Task: estimate the r2SCAN+rVV10 result for initially bare β-Si3N4(10-10), after adsorbing 0.8 HBr per nm² (1.32 nm² cell) (remark: a rebuilt layer, which a real surface needn't reach; from a provisional projection).
Answer: average N-Si back-bond ICOHP before surface modification (bonds that stay intact, surface N that receives 1 added H) -10.63 eV and mean ICOHP of the intact N–Si back bonds after modification, for surface N bonded to 1 added H -8.66 eV

Q: What does r2SCAN+rVV10 give for CoSi2(111) with Si–Co–Si trilayer termination and 8.2 S atoms nm⁻² adsorbed on the initially clean surface (surface area of 1.10 nm² per cell) (remark: a rebuilt layer, which a real surface needn't reach; from a provisional projection)?
A: The average Co-Si back-bond ICOHP before surface modification (bonds that stay intact, surface Co that receives 1 added S) is -1.99 eV and the mean ICOHP of the intact Co–Si back bonds after modification, for surface Co bonded to 1 added S is -1.91 eV.